Simulation summary

film of cubic Ir(100) on tetragonal KN3(001) by r2SCAN+rVV10 with HSE06 band edges (remark: this method failed a lab check: a barrier's change between two metals on one substrate) => electron barrier 3.58 eV, hole barrier 1.94 eV
film of cubic ScPd3(100) on cubic BaSnO3(100) by r2SCAN+rVV10 with HSE06 band edges (remark: this method failed a lab check: a barrier's change between two metals on one substrate) => electron barrier -0.582 eV, hole barrier 3.17 eV
orthorhombic KAs(010)/trigonal MgBr2(0001), lattice match 2 by r2SCAN+rVV10 => work of separation 0.105 J/m², shortest distance across 3.37 Å, interface dipole 0.0130 eV
orthorhombic CaSnO3(001)/tetragonal CuGaSe2(110), lattice match 2 by r2SCAN+rVV10 => work of separation 1.12 J/m², shortest distance across 1.90 Å, interface dipole -0.890 eV